DFT results

Calculations on TiPdPtAu in I-4m2, tetragonal with hybrid DFT (HSE06) yield an average volume per atom of 15.4 Å^3/atom.